Calculated properties

Crystal, System, Method, Remark, "Shift of the vacuum level from the unmodified surface, relative to the potential deep in the slab [eV]"
"α-quartz SiO2(10-10) with 7.6 vicinal silanols per nm², after adsorbing 6.1 HF per nm²", 1.31 nm² cell, r2SCAN+rVV10, -, 0.20
α-Al2O3(1-102) (initially bare) at a coverage of 6.6 HF/nm², 1.22 nm² cell, rev-vdW-DF2//r2SCAN+rVV10, -, 1.93
"(0001) surface of hexagonal La2O3, initially bare, after adsorbing 5.8 HBr per square nanometre", 1.20 nm² cell, HSE06//r2SCAN+rVV10, "a rebuilt layer, which a real surface needn't reach", 1.61
"fluorinated MgO(111) with 13.1 bridging fluorine atoms per nm², after uptake of 2.2 HF per nm²", 0.92 nm² cell, r2SCAN+rVV10, -, 0.57
clean GaAs(110) surface after uptake of 4.4 O atoms/nm², 1.35 nm² cell, r2SCAN+rVV10, "a rebuilt layer, which a real surface needn't reach; this method missed its lab check on level shifts", 0.05
"a rearranged form of amorphous Si3N4 with F and NH, after replacing 5.2 N per nm² by 3 F each", 1.16 nm² cell, rev-vdW-DF2//r2SCAN+rVV10, "a rebuilt layer, which a real surface needn't reach; one patch of a glass that a learned potential made", 0.98
"fluorinated anatase TiO2(101) slab with 5.2 terminal F nm⁻² and 5.2 bridging F nm⁻², in which 1.7 O nm⁻² have been exchanged, each for 2 F", 1.16 nm² cell, HSE06//r2SCAN+rVV10, "a rebuilt layer, which a real surface needn't reach", 0.09
restructured clean m-ZrO2(001) after substituting 2 Br for each of 5.6 O atoms per nm², 1.07 nm² cell, HSE06//r2SCAN+rVV10, "a rebuilt layer, which a real surface needn't reach", 0.70
initially bare monoclinic WO3 (001) surface at a HCl coverage of 3.7 nm⁻², 1.08 nm² cell, RPBE//r2SCAN+rVV10, -, 0.49
"GaN(10-10), with one F on each top Ga and one H on each top N, after replacing 6.1 N per nm² by 3 F each", 0.99 nm² cell, rev-vdW-DF2//r2SCAN+rVV10, -, 0.36
Si(111)-(2×2) with adatoms and rest atoms and 5.9 HCl nm⁻² adsorbed on the initially clean surface, 1.53 nm² cell, r2SCAN+rVV10, "a rebuilt layer, which a real surface needn't reach; this method missed its lab check on level shifts", 0.34
"diamond(100)-(2×1) with each dimer atom capped by one H, plus 2.0 nm⁻² adsorbed HF", 1.01 nm² cell, RPBE//r2SCAN+rVV10, "a rebuilt layer, which a real surface needn't reach; r2SCAN+rVV10 missed its lab check on level shifts", 0.73
α-MoO3(010) (initially bare) at a coverage of 0.8 HCl/nm², 1.29 nm² cell, rev-vdW-DF2//r2SCAN+rVV10, the slab may be too thin, 0.01
"AlN(0001), with NH2 on three in four of the top Al atoms and NH3 on the rest, after adsorbing 2.0 HCl per nm²", 1.00 nm² cell, HSE06//r2SCAN+rVV10, "a rebuilt layer, which a real surface needn't reach; the polar slab has an unscreened field", 0.74
clean p(2×2)-reconstructed Ge(100) surface with asymmetric (buckled) dimers after uptake of 0.8 S atoms/nm², 1.28 nm² cell, rev-vdW-DF2//r2SCAN+rVV10, r2SCAN+rVV10 missed its lab check on level shifts, 0.24
surface formed by adsorbing HBr on bare rutile GeO2(110) at an areal density of 1.9 nm⁻², 1.07 nm² cell, rev-vdW-DF2//r2SCAN+rVV10, sensitive to the slab's thickness, -0.26
pristine p(2×2)-reconstructed Si0.5Ge0.5(100) slab with tilted dimers after Cl adsorption at 1.6 per nm², 1.23 nm² cell, r2SCAN+rVV10, one random arrangement of the alloy; this method missed its lab check on level shifts, 0.35
rutile SnO2 with 2.3 substitutions per nm² (2 F for one O) on its originally clean (110) facet, 1.29 nm² cell, RPBE//r2SCAN+rVV10, sensitive to the slab's thickness, 0.86